Simulation summary

Crystal, Space group, System, Functional, Remark, Result
reaction Ru(Me-amd)2(CO)2* → Ru(Me-amd)(CO)2* + Me-amd* on Ru(10-15) precovered with 17.7 Si per nm², -, "1.69 nm² cell, Me-amd: N,N'-dimethylacetamidinate", rev-vdW-DF2, this method missed its lab check on clean surfaces' barriers; the surface itself rearranges; the layer is metastable; DFT didn't follow the whole path; it binds differently on the clean surface; the clean surface's cell may differ in width, "ΔE_a,app (covered − clean), with gas-phase reference states 3.44 eV"
reaction Ir(C2H4)2(acac)(g) + 7 H2O(g) → Ir(s) + 9 CO(g) + 29/2 H2(g), -, acac: acetylacetonate, ωB97M-V with measured sublimation enthalpies, this method missed its lab check, ΔH_298K for the reaction 10.11 eV
Si (elemental silicon), -, "complex formed by a substitutional platinum atom and a substitutional antimony atom, charge +1, atom: Si with 1 Pt at 2.34 Å and 3 Si at 2.35 to 2.38 Å, 2.3 Å from the defect", r²SCAN ΔSCF, such values missed their lab check; one k-point can split like atoms by about 0.3 eV; the frozen core may make Si's shifts 10 to 20% too large, initial-state contribution to the Si 2p core-level shift relative to the perfect crystal 0.63 eV
rhombohedral diantimony tritelluride, -, "calcium dopant on an antimony site, growth conditions chosen to minimise the dopant's formation energy, chemical potentials of -3.83 eV (Ca) and -0.33 eV (Sb) referenced to the elements", r²SCAN+rVV10 with HSE06 band edges + a hydrogenic model with r²SCAN's band mass, an unsure finite-size correction; not checked against measurements, "E_f(q = 0, E_F = E_VBM) 0.36 eV"
"gallium zinc oxide (amorphous, 5 Ga per 1 Zn)", -, "O atom (bonded to 2 Ga and 1 Zn; 3.15 Å from the defect) at interstitial H (charge -1; as a hydroxyl; nearest metals Ga at 2.3 Å, Ga at 2.3 Å, Zn at 3.0 Å, Ga at 3.0 Å and Ga at 3.1 Å)", HSE06 on r²SCAN geometries, such values missed their lab check; a learned potential made the glass; the structure isn't a minimum in HSE06; metals trap two of the electrons, ¹⁷O QCC (C_Q) 5.22 MHz
"indium gallium oxide (amorphous, 1 In per 1 Ga)", -, "O atom (bonded to 2 In and 1 Ga; 3.24 Å from the defect) (the higher in coupling of 2 such) at an O vacancy (charge +2; the missing O was bonded to 1 In and 2 Ga; nearest metals In at 2.4 Å, Ga at 2.9 Å, In at 3.3 Å, Ga at 3.4 Å and Ga at 3.5 Å)", HSE06 on r²SCAN geometries, such values missed their lab check; a learned potential made the glass; includes a lasting rearrangement of the glass, ¹⁷O QCC (C_Q) 6.05 MHz
gaseous Ge(SiH3), -, name: (silyl)germanium, binary-encounter-Bethe (BEB) theory on G0W0 levels//ωB97X-D3(BJ), not checked against measurements, 8 eV total electron ionisation (EI) cross-section 0.0703 Å²; 10 eV total electron ionisation (EI) cross-section 0.789 Å²; 12 eV total electron ionisation (EI) cross-section 1.71 Å²; 15 eV total electron ionisation (EI) cross-section 3.35 Å²; 20 eV total electron ionisation (EI) cross-section 5.81 Å²; 30 eV total electron ionisation (EI) cross-section 8.51 Å²
CuAl₂ (copper dialuminide), I4/mcm, "vacancy-mediated migration of vanadium, substitutional on the Al site, paired with V_Al", optB86b-vdW on r²SCAN geometries, not checked against measurements, impurity–vacancy binding energy (positive if attractive) 0.54 eV
Ga vacancy point defect near the junction of GaN(0001) and Al₀.₂₅Ga₀.₇₅N lattice-coherent with it in the plane, -, "6.2 Å into the GaN from interface 1 (Ga-face (0001) GaN against Al₀.₂₅Ga₀.₇₅N), site bonded to 4 N", TASK, one site in one model; one charge is only metastable; the defect moves or rebonds away from this site; the same calculation in HSE06 missed its lab check, (+4/+3) charge transition level above the VBM of GaN -0.24 eV
m-zirconium(IV) oxide, -, "scandium dopant on a zirconium site, charge +1, spin 1, about C1 symmetry, nucleus: Sc with 7 O at 2.10 to 2.22 Å, part of the defect, 2.16 Å from the atom with the most spin", DD-PBE0 on HSE06 geometries, "a lower, rearranged state exists", spin density integrated over the atom's Voronoi cell -0.015 electrons
4H-SiC(112̄0) with 0.9 O per nm² adsorbed onto the initially bare surface, -, "periodic surface cell, 1.07 nm² in area", r²SCAN+rVV10, "a rebuilt layer, which a real surface needn't reach; this coverage is unstable against its neighbours, or a lower structure was missed; this method missed its lab check on level shifts", "shift of the vacuum level from the unmodified surface, relative to the potential deep in the slab -0.06 eV"
SiCl₄* → SiCl₃* + Cl* step on a CoSi(100) slab with Co/Si termination and 3.2 Me-amd per nm² already adsorbed, -, "1.56 nm² cell, Me-amd: N,N'-dimethylacetamidinate", harmonic transition-state theory on RPBE//rev-vdW-DF2, "the layer has a lower arrangement that the search missed; the barrier may be too low, as DFT didn't follow the whole path; a lower path may have been missed; any barrier to entering the layer is left out; may be too fast, as any rise to the separated fragments isn't counted", "log₁₀ of the reaction probability per gas-surface collision at 300 °C, without blocking by the layer -16.7"